DFT results

Calculations on the reaction Mo(PhEt)2 → Mo(PhEt)* + PhEt* (Mo(PhEt)2 = bis(ethylbenzene)molybdenum) on bare Co(0001) surface (surface cell area 1.47 nm², p = 10 Pa) with transition-state theory on optB88-vdW//r2SCAN+rVV10 (remark: r2SCAN+rVV10 missed its lab check on sticking probabilities; from a constrained structure, not a true saddle; with estimated vibrations) yield a log10 of the reverse rate constant in s⁻¹ (250 °C) of 0.3.
Calculations on the reaction CoCp(CO)2 → Co(C5H5)(CO)* + CO* (CoCp(CO)2 = dicarbonyl(cyclopentadienyl)cobalt) at a full inhibitor layer of butanethiol (bound by BuSH → C4H9S* + ½ H2; 6.1 per nm²), less one molecule per cell, on bare Cu(111) surface (cell footprint 1.48 nm²) with r2SCAN+rVV10 yield a Bader charge of the reacting Co atom at the transition state of 0.50 e and a Bader charge of the reacting C atom at the transition state of 0.90 e.
With optB88-vdW//r2SCAN+rVV10, we obtain for the reaction Ru(chd)(CO)2* + H2 → Ru(chd)(CO)2(H2) (which leaves the surface) on amorphous Ta2O5 with 4.7 OH per nm², carrying the product of Ru(chd)(CO)3 → Ru(chd)(CO)2* + CO (1.27 nm² cell) (remark: not checked against measurements; one patch of a glass that a learned potential made; the precursor's own reaction is doubtful; the slab has a lower form) a reaction energy (from the separated reactants to the adsorbed products) of -0.13 eV, a reaction energy (from the separated reactants to the separated products) of 0.96 eV and a desorption energy of the gaseous product of 1.09 eV.
Calculations on dicarbonyl(cyclopentadienyl)cobalt adsorbed on a full inhibitor layer of acetic acid (bound by AcOH + OH* → C2H3O2* + H2O; 3.4 per nm²), less one molecule per cell, on non-crystalline SiO2 with 4.1 surface OH groups per square nanometer (cell footprint 1.45 nm²) with r2SCAN+rVV10 (remark: not checked against measurements; one patch of a glass that a learned potential made; the slab has a lower form) yield a molecular adsorption energy (negative if bound) of -0.69 eV.
With r2SCAN+rVV10, we obtain for the reaction ZnEt2 → ZnEt* + Et* (ZnEt2 = diethylzinc) at a full inhibitor layer of aniline (bound by aniline → C6H6N* + ½ H2; 4.5 per nm²), less one molecule per cell, on bare TiN(100) (1.78 nm² cell) (remark: not checked against measurements; its electronic state is in doubt) an activation barrier (from the adsorbed state) of 0.68 eV.
Calculations on H2O adsorbed on a full inhibitor layer of octylphosphonic acid (bound by OctPO3H2 → PC8H18O3* + ½ H2; 5.7 per nm²) on bare Ru(0001) (1.57 nm² cell) with transition-state theory on r2SCAN+rVV10 (remark: this method missed its lab check on layers' densities and losses; includes a rearrangement of the surface) yield a Arrhenius activation energy of molecular desorption (250 °C) of 0.77 eV, a log10 of the prefactor of molecular desorption in s⁻¹ (250 °C) of 17.0, a log10 of the rate constant of molecular desorption in s⁻¹ (150 °C) of 7.8, a log10 of the rate constant of molecular desorption in s⁻¹ (250 °C) of 9.5, a log10 of the rate constant of molecular desorption in s⁻¹ (350 °C) of 10.7 and a log10 of the rate constant of molecular desorption in s⁻¹ (450 °C) of 11.6.
With transition-state theory on r2SCAN+rVV10 (no better than guessing on published processes), we obtain for the initial uptake of tricarbonyl(trimethylenemethane)ruthenium with no inhibitor on bare Cu(100) as against amorphous SiO2 with 4.1 × 10¹⁴ OH/cm² (precursor pressure of 10 Pa) (remark: this method missed its lab check on sticking probabilities; first steps on ideal surfaces, not a film's selectivity; one patch of a glass that a learned potential made; the limits are for a further step that takes 1 s or no time; the reference surface relaxed to a lower form; the slab has a lower form; this approach missed its lab check on selectivity; uptake on Cu(100) may be too high) a lower limit of log10 of the uptake rate on Cu(100) over that on SiO2 (250 °C) of 7.3, a lower limit of log10 of the uptake rate on Cu(100) over that on SiO2 (350 °C) of 6.8, a upper limit of log10 of the uptake rate on Cu(100) over that on SiO2 (250 °C) of 8.8 and a upper limit of log10 of the uptake rate on Cu(100) over that on SiO2 (350 °C) of 10.1.
With ωB97M-V//r2SCAN+rVV10, we obtain for the reaction MoO2(acac)2 → MoO2(acac)* + acac* (MoO2(acac)2 = bis(acetylacetonato)dioxomolybdenum) on amorphous WO3 with 4.1 × 10¹⁴ OH/cm² (model of W native oxide) (cell footprint 1.46 nm²) (remark: r2SCAN+rVV10 missed its lab check on barriers; a higher saddle may lie on the way; an approximate top, which may be no true saddle; one patch of a glass that a learned potential made) an activation barrier (from the adsorbed state) of 0.81 eV and a transition-state energy (relative to the separated reactants) of -0.59 eV.
With transition-state theory on rev-vdW-DF2//r2SCAN+rVV10 (no better than guessing on published processes), we obtain for the initial uptake of RuO4 with no inhibitor on Ge(100)-(2×1), with one H on each dimer atom versus amorphous SiO2 with 4.1 OH per nm² (precursor at 10 Pa) (remark: this method missed its lab check on sticking probabilities; first steps on ideal surfaces, not a film's selectivity; one patch of a glass that a learned potential made; the limits are for a further step that takes 1 s or no time; the slab has a lower form; this approach missed its lab check on selectivity) a lower limit of log10 of the uptake rate on H-terminated Ge over that on SiO2 (150 °C) of 12.2, a lower limit of log10 of the uptake rate on H-terminated Ge over that on SiO2 (250 °C) of 10.5, a lower limit of log10 of the uptake rate on H-terminated Ge over that on SiO2 (350 °C) of 9.2, a upper limit of log10 of the uptake rate on H-terminated Ge over that on SiO2 (150 °C) of 24.6, a upper limit of log10 of the uptake rate on H-terminated Ge over that on SiO2 (250 °C) of 22.9 and a upper limit of log10 of the uptake rate on H-terminated Ge over that on SiO2 (350 °C) of 21.5.
Calculations on the reaction O-H* + MoO2(acac)2 → O-MoO2(acac)* + Hacac (MoO2(acac)2 = bis(acetylacetonato)dioxomolybdenum) at a full inhibitor layer of aniline (bound by aniline + OH* → C6H6N* + H2O; 4.5 per nm²), less one molecule per cell, on amorphous Al2O3 with 7.2 OH per nm² (1.11 nm² cell, gas at 10 Pa) with transition-state theory on HSE06-D3(BJ)//r2SCAN+rVV10 (remark: not checked against measurements; a higher saddle may lie on the way; crowded by its periodic images; from a constrained structure, not a true saddle; one patch of a glass that a learned potential made; the slab has a lower form; the top may be a constrained point on the way into the layer; with estimated vibrations) yield a log10 of the net rate per site in s⁻¹, ignoring competing reactions (150 °C) of -41.1, a log10 of the net rate per site in s⁻¹, ignoring competing reactions (250 °C) of -34.1 and a log10 of the net rate per site in s⁻¹, ignoring competing reactions (350 °C) of -29.3.
Calculations on methoxo(methyl)bis(methylcyclopentadienyl)hafnium adsorbed on HfO2 (amorphous, bare surface) (surface cell area 1.19 nm², p = 10 Pa) with transition-state theory on HSE06-D3(BJ)//r2SCAN+rVV10 (remark: not checked against measurements; crowded by its periodic images; one patch of a glass that a learned potential made; the adsorbed molecule has a nearly broken bond) yield a log10 of the equilibrium fractional coverage by the intact molecule, ignoring reactions (250 °C) of 0.0.
Calculations on the reaction Mo(PhEt)(PhEt·H)* + H2 → Mo(PhEt·H)(H2)* + PhEt (with the co-reactant's H-H bond parted) on β-Si3N4(0001) with 6.0 OH and 6.0 NH per nm², carrying the product of O-H* + Mo(PhEt)2 → O-Mo(PhEt)(PhEt·H)* (surface cell area 1.50 nm², p = 10 Pa) with transition-state theory on r2SCAN+rVV10 (remark: not checked against measurements; a lower path may exist; from a constrained structure, not a true saddle; the products lie above the transition state; the reference surface relaxed to a lower form; the slab has a lower form; the surface rearranged as it relaxed; with estimated vibrations) yield a log10 of the prefactor of the reaction from the adsorbed state in s⁻¹ (250 °C) of 10.8 and a log10 of the rate constant of the reaction from the adsorbed state in s⁻¹ (250 °C) of 0.4.
With r2SCAN+rVV10, we obtain for the reaction C11H26NSi* + H2O → C11H27NOSi + H* at a full inhibitor layer of (dimethylamino)dimethyl(octyl)silane (bound by SiMe2(nOct)(NMe2) → SiC11H26N* + CH3*; 1.3 per nm²) on bare W(110) surface (cell footprint 1.48 nm²) (remark: this method missed its lab check on layers' densities and losses; the reference surface relaxed to a lower form) a reaction energy (from the separated reactants to the adsorbed products) of -1.05 eV, a reaction energy (from the separated reactants to the separated products) of 1.11 eV and a desorption energy of the gaseous product of 2.16 eV.
With r2SCAN+rVV10, we obtain for (cyclopentadienyl)indium adsorbed on a full inhibitor layer of (dimethylamino)trimethylsilane (bound by SiMe3(NMe2) → SiC5H14N* + ½ H2; 2.0 per nm²), less one molecule per cell, on bare Mo(110) surface (cell footprint 1.54 nm²) (remark: not checked against measurements) a molecular adsorption energy (negative if bound) of -2.44 eV.
With transition-state theory on r2SCAN+rVV10, we obtain for the reaction N-H* + Ru(EtCp)2 → N-Ru(EtCp)* + EtCpH (Ru(EtCp)2 = bis(ethylcyclopentadienyl)ruthenium) on θ-TaN(0001), with a full layer of NH in the places of the next N (0.89 nm² cell, gas at 10 Pa) (remark: this method missed its lab check on sticking probabilities; a structure isn't fully relaxed; crowded by its periodic images) a Arrhenius activation energy of the reaction from the adsorbed state (250 °C) of 3.35 eV, a log10 of the prefactor of the reaction from the adsorbed state in s⁻¹ (250 °C) of 13.8, a log10 of the rate constant of the reaction from the adsorbed state in s⁻¹ (250 °C) of -18.5 and a log10 of the reaction probability per collision (250 °C) of -26.9.
Calculations on the reaction Si-H* + HfCl4 → Si-Cl* + HfHCl3 on H-terminated Si(110) (one H per top-layer Si atom) (surface cell area 1.25 nm², p = 10 Pa) with transition-state theory on ωB97M-V//r2SCAN+rVV10 (remark: r2SCAN+rVV10 missed its lab check on sticking probabilities) yield a log10 of the net rate per site in s⁻¹, ignoring competing reactions (150 °C) of -13.6, a log10 of the net rate per site in s⁻¹, ignoring competing reactions (250 °C) of -11.1, a log10 of the net rate per site in s⁻¹, ignoring competing reactions (350 °C) of -9.3 and a log10 of the net rate per site in s⁻¹, ignoring competing reactions (450 °C) of -8.1.